We ran HSE06 on r2SCAN+rVV10 geometries on ZrO2 in the tetragonal P42/nmc structure with In replacing 6.25% of the cations, charge-balanced by vacancies on 1.56% of the O sites (on a (111) polar-phase template at -2% epitaxial strain, in its own energetically favored orientation, one Zr30In2O63 quasirandom configuration) (remark: the same calculation in r2SCAN+rVV10 missed its lab check) and found that its total energy difference with respect to the Pca2_1 ferroelectric film is -3.9 meV per formula unit.

We ran DFT (LDA) on Ga:ZrO2 in the antipolar Pbca phase, 6.25 cation% Ga, with compensating V_O on 1.56% of O sites (on a (001) polar-phase template at +1% epitaxial strain, in its own energetically favored orientation, one Zr30Ga2O63 quasirandom configuration) (remark: not checked against measurements) and found that its total energy difference with respect to the Pca2_1 ferroelectric film is -0.3 meV per formula unit.

We ran DFT-PBEsol on polar orthorhombic (Pca21) ZrO2 with Sn on 6.25% of the cation sites (clamped to the polar phase's (001) plane at 0% biaxial strain, in its own lowest orientation, one quasi-random Zr30Sn2O64 cell) (remark: not checked against measurements) and found that its total energy difference with respect to the Pca2_1 ferroelectric film is 0.0 meV per formula unit.

We ran DFT-r2SCAN on the P21/c monoclinic phase of Hf0.5Zr0.5O2 with Mg dopants at 6.25% of cation sites and charge-neutralizing O vacancies at 3.12% of sites (on a (001) polar-phase template at 0% epitaxial strain, in its own energetically favored orientation, one Hf15Zr15Mg2O62 quasirandom configuration) (remark: not checked against measurements) and found that its total energy difference with respect to the Pca2_1 ferroelectric film is -46.1 meV per formula unit.

When La-doped Pbcn HfO2 (6.25 cat.% La) with compensating O vacancies on 1.56% of O sites (on a (001) polar-phase template at -2% epitaxial strain, in its own energetically favored orientation, one Hf30La2O63 quasirandom configuration) is calculated with DFT-PBEsol (remark: not checked against measurements), the total energy difference with respect to the Pca2_1 ferroelectric film is 42.1 meV per formula unit.

When antipolar orthorhombic Pbca Hf0.5Zr0.5O2 (on a (011) polar-phase template at +3% epitaxial strain, in its own energetically favored orientation, one Hf16Zr16O64 quasirandom configuration) is calculated with HSE06 on r2SCAN+rVV10 geometries (remark: not checked against measurements), the total energy difference with respect to the Pca2_1 ferroelectric film is 16.8 meV per formula unit.

We ran DFT-r2SCAN on the P21/c monoclinic phase of HfO2 with Er dopants at 6.25% of cation sites and charge-neutralizing O vacancies at 1.56% of sites (on a (001) polar-phase template at +2% epitaxial strain, in its own energetically favored orientation, one Hf30Er2O63 quasirandom configuration) (remark: not checked against measurements) and found that its total energy difference with respect to the Pca2_1 ferroelectric film is -85.6 meV per formula unit.

When (Y, Ta) co-doped monoclinic HfO2 (P21/c) with 6.25% Y and 6.25% Ta on the cation sites (on a (001) polar-phase template at +2% epitaxial strain, in its own energetically favored orientation, one Hf28Y2Ta2O64 quasirandom configuration) is calculated with r2SCAN+rVV10 (remark: not checked against measurements), the total energy difference with respect to the Pca2_1 ferroelectric film is -68.8 meV per formula unit.

When antipolar orthorhombic (Pbca) Hf0.5Zr0.5O2 with Al on 12.5% of the cation sites and compensating vacancies on 3.12% of the O sites (clamped to the polar phase's (001) plane at 0% biaxial strain, in its own lowest orientation, one quasi-random Hf14Zr14Al4O62 cell) is calculated with DFT-PBEsol (remark: not checked against measurements; a more distorted form of the stress-free polar phase is lower), the total energy difference with respect to the Pca2_1 ferroelectric film is -1.5 meV per formula unit.

When tin-doped Hf0.5Zr0.5O2, antipolar orthorhombic phase (Pbca), dopant concentration 6.25% of cation sites (on a (111) polar-phase template at +2% epitaxial strain, in its own energetically favored orientation, one Hf15Zr15Sn2O64 quasirandom configuration) is calculated with r2SCAN+rVV10 (remark: not checked against measurements), the total energy difference with respect to the Pca2_1 ferroelectric film is 2.0 meV per formula unit.

When the P21/c monoclinic phase of HfO2 with Sr dopants at 6.25% of cation sites and charge-neutralizing O vacancies at 3.12% of sites (on a (001) polar-phase template at +2% epitaxial strain, in its own energetically favored orientation, one Hf30Sr2O62 quasirandom configuration) is calculated with HSE06 on r2SCAN+rVV10 geometries (remark: not checked against measurements), the total energy difference with respect to the Pca2_1 ferroelectric film is -54.4 meV per formula unit.

We ran DFT-r2SCAN on the P21/c monoclinic phase of Hf0.5Zr0.5O2 with Sr dopants at 3.12% of cation sites and charge-neutralizing O vacancies at 1.56% of sites (on a (001) polar-phase template at -1% epitaxial strain, in its own energetically favored orientation, one Zr16Hf15SrO63 quasirandom configuration) (remark: not checked against measurements) and found that its total energy difference with respect to the Pca2_1 ferroelectric film is -31.4 meV per formula unit.

When Nd:ZrO2 in the antipolar Pbca phase, 6.25 cation% Nd, with compensating V_O on 1.56% of O sites (on a (001) polar-phase template at +2% epitaxial strain, in its own energetically favored orientation, one Zr30Nd2O63 quasirandom configuration) is calculated with DFT (LDA) (remark: not checked against measurements), the total energy difference with respect to the Pca2_1 ferroelectric film is -17.7 meV per formula unit.

When tetragonal (P42/nmc) ZrO2 with La on 6.25% of the cation sites and compensating vacancies on 1.56% of the O sites (clamped to the polar phase's (111) plane at -2% biaxial strain, in its own lowest orientation, one quasi-random Zr30La2O63 cell) is calculated with DFT-r2SCAN (remark: the same calculation in r2SCAN+rVV10 missed its lab check), the total energy difference with respect to the Pca2_1 ferroelectric film is -20.6 meV per formula unit.

When Ba:Hf0.5Zr0.5O2 in the antipolar Pbca phase, 6.25 cation% Ba, with compensating V_O on 3.12% of O sites (on a (111) polar-phase template at -2% epitaxial strain, in its own energetically favored orientation, one Hf15Zr15Ba2O62 quasirandom configuration) is calculated with DFT-PBEsol (remark: not checked against measurements), the total energy difference with respect to the Pca2_1 ferroelectric film is -33.9 meV per formula unit.

We ran DFT (LDA) on HfO2 in the tetragonal P42/nmc structure with Y replacing 6.25% of the cations, charge-balanced by vacancies on 1.56% of the O sites (on a (111) polar-phase template at +3% epitaxial strain, in its own energetically favored orientation, one Hf30Y2O63 quasirandom configuration) (remark: the same calculation in r2SCAN+rVV10 missed its lab check; the tetragonal cell is distorted, and is tetragonal only on average) and found that its total energy difference with respect to the Pca2_1 ferroelectric film is -13.3 meV per formula unit.